When monoclinic (P21/c) Hf0.5Zr0.5O2 with Y on 12.5% of the cation sites and Mo on 6.25% of the cation sites (stress-free, one quasi-random Hf13Zr13Y4Mo2O64 cell) is calculated with r2SCAN+rVV10, the mean Bader charge of Y is 2.24 e, the mean Bader charge of Hf is 2.72 e, the mean Bader charge of Zr is 2.68 e, the mean Bader charge of Mo is 2.85 e and the mean Bader charge of O is -1.32 e.